{"formula": "tetragonal Cs₂GeCl₅I", "sg": "I4mm", "xc": "PBEsol", "mean atomic volume [Å^3/atom]": 31.5}
{"formula": "VPd5", "sg": "Cmmm", "xc": "PBEsol", "bulk elastic modulus [GPa]": 210}
{"formula": "double perovskite Ba₂CoReO₆", "case": "Cd at the Co position (CdCo), 1/4 substitution", "xc": "r2SCAN+rVV10", "remark": "not the ground state", "total spin moment per cell [μB]": 5, "largest single-site spin moment (m_max) [μB]": 2.432}
{"formula": "tetragonal La₂IrRhP₂O₂", "sg": "P4̄m2", "xc": "HSE06", "density of electronic states g(E) within roughly 0.4 eV on either side of the Fermi level [states/eV per atom]": 0.353}
{"formula": "ZrTi2Ni9", "sg": "R-3m", "case": "(0001) surface, 6.2 Å film", "xc": "r2SCAN", "vacuum work function [eV]": 4.93}
{"formula": "D03 Fe3Co", "sg": "Fm-3m", "xc": "EAM (force field)", "mean atomic volume [Å^3/atom]": 11.6}
{"formula": "orthorhombic NaH₃O₂", "sg": "Pbca", "case": "neutral Na-site vacancy (VNa), simulation box of 48 atoms", "xc": "LC-ωPBE", "theoretical widest gap in the density of states around EF [eV]": 5.270, "theoretical energy gap between occupied and unoccupied states [eV]": 5.124, "total spin moment per cell [μB]": 1}
{"formula": "monoclinic Ni₃AgSn₂Bi", "sg": "Cm", "case": "(010) facet, 8.3 Å thick film", "xc": "r2SCAN", "vacuum work function [eV]": 4.42}
{"formula": "Ta4Ir5", "sg": "I4/mmm", "case": "Cu substituting for Ir (next to 6 Ir and 6 Ta), 1 in 15", "xc": "r2SCAN+rVV10", "density of electronic states g(E) within roughly 0.4 eV on either side of the Fermi level [states/eV per atom]": 0.621}
{"formula": "tetragonal YNb₂Ru₃", "sg": "P4/mmm", "case": "(110) facet, 4.4 Å thick film", "xc": "PBEsol", "surface energy [J m⁻²]": 1.94}
{"formula": "tetragonal WMoGeSi₃", "sg": "P4/mmm", "case": "Ta at the W position (TaW) (next to 2 Ge and 8 Si), 1/8 substitution", "xc": "r2SCAN+rVV10", "substitutional energy [eV]": -0.37}
{"formula": "tetragonal CaPdBN", "sg": "P4/nmm", "xc": "PET-MAD-S 1.6 (machine-learned potential)", "polycrystalline shear modulus in the Voigt-Reuss-Hill approximation [GPa]": 64.15, "aggregate Young's modulus Y (VRH) [GPa]": 163.6, "elastic modulus C11 [GPa]": 177.5, "elastic modulus C12 [GPa]": 90.66, "elastic modulus C13 [GPa]": 80.78, "elastic modulus C33 [GPa]": 236.3}